Calculated properties

formula; symmetry; case; theory; effective mass of electrons [m_e]
monoclinic Si₆Ge₅Sn; Cm; -; GLLB-SC; 0.08
rhombohedral Be₂Zn₃S₃Se₂; R3m; -; PBE+D3; 0.22
tetragonal PbCdO₂; P4/nmm; -; PBE; 0.50
monoclinic MgZnO₂; Pm; -; AM05; 0.25
trigonal CaB₂I₈; P3̄m1; -; PBE+D3(BJ); 0.38
tetragonal Li₂IBr; P4/mmm; -; LDA; 0.31
rhombohedral InGa₂AlO₆; R3; -; PBE; 0.23
Pb2HfZrO6; P4/mmm; on the lattice of Pb2HfTiO6; r2SCAN; 0.27